Calculated properties

1. Ru(acac)2(CO)2 adsorbed on Ru(0001), acac: acetylacetonate: detailed balance with unit sticking on optB88-vdW//rev-vdW-DF2 (remark: the same calculation in rev-vdW-DF2 missed its lab check on binding energies) desorption rate constant at 200 °C, log10(k/s⁻¹) -8.8, desorption rate constant at 300 °C, log10(k/s⁻¹) -3.5, desorption rate constant at 400 °C, log10(k/s⁻¹) 0.2
2. bare Cu(111) slab, tetrakis(dimethylamido)hafnium adsorbed on a full inhibitor layer of benzotriazole (bound by benzotriazole → C6H4N3* + ½ H2; 4.7 per nm²), cell footprint 1.48 nm²: r²SCAN+rVV10 (remark: not checked against measurements) E_ads of the molecule (negative = bound) -0.70 eV
3. gaseous ScOBr, name: bromooxoscandium: B2GP-PLYP-D3(BJ)//ωB97X-D3(BJ) (remark: not checked against measurements) adiabatic ionisation energy 9.63 eV, vertical electron affinity (VEA) 1.26 eV, adiabatic electron affinity (AEA) 1.40 eV, negative-ion vertical detachment energy 1.43 eV
4. AlN (wurtzite), Nd content 33.3% of cation sites, 0 GPa, Al₃₂Nd₁₆N₄₈ quasirandom supercell, single configuration: HSE ε⊥^S (static, E ⊥ c) 12.14, low-frequency dielectric constant for E ∥ c, clamped cell 15.31
5. H interstitial in amorphous In-Ga-Zn-O (In:Ga:Zn = 4:1:1): HSE (remark: a learned potential made the glass; not checked against measurements; some of its traps are shallow in r2SCAN, and may ionise in a larger cell) σ[E(OH + 2 adjacent trapped e⁻) − E(hydride)] across sites for q = -1 0.43 eV
6. reaction H2* → 2 H* on Mo/N-terminated β-Mo2N(001): r²SCAN+rVV10//rev-vdW-DF2 (remark: not checked against measurements) reaction energy relative to isolated adsorbed species, without coadsorbate interactions -0.29 eV
7. Ge–Si bond cleavage in Ge(SiH₃)F₂-SiH₃ (a cluster model of SiGe) by HF₂⁻ in aqueous solution, 3 additional explicit water molecules, 1 M etchant, associative pathway, not the lowest path found: PBE0-D3(BJ)/SMD//B3LYP-D4 (remark: this method missed its lab check; ωB97M-V's barriers for Ge and SiGe are far above those from measured etch rates) Δ‡G at 25 °C (greatest increase from the reactants or any preceding local minimum) 147.7 kJ mol⁻¹
8. the gas-phase dissociative electron attachment e⁻ + CuCp(N2) → Cu(N2)⁻ + Cp: B2GP-PLYP-D3(BJ)//ωB97X-D3(BJ) (remark: not checked against measurements) thermodynamic energy threshold E_thr at 0 K 2.49 eV